First-principles data

compound; system; theory; C–S separation at the saddle point for the bond that breaks [Å]; lower limit on the imaginary-mode wavenumber at the TS [1/cm]
bare Cu(111); reaction thiophene → C4H4S* (with its ring open), 0.88 nm² cell; r²SCAN+rVV10; 2.22; 327